adsorbate-free Cu(111), surface Cu atom (bonded to H and 9 Cu; level with the adsorbate-free surface's top heavy atom; one of 3 alike) beside the adsorbed product of the step Me* → CH2* + H* (earlier: Me is adsorbed alone), coverage 1.14 per nm²
functional: RPBE ΔSCF on r2SCAN+rVV10 geometries
remark: the product may have lower forms
binding energy of the Cu 2p3/2 photoemission line (zero at the Fermi level, calibrated using one measured line): 932.70 eV
binding energy offset of the copper 2p3/2 photoemission peak from the substrate's own peak: -0.11 eV